According to r²SCAN, Bi2 La5 O12 (#12) has an energy of formation of -2.79 eV/atom.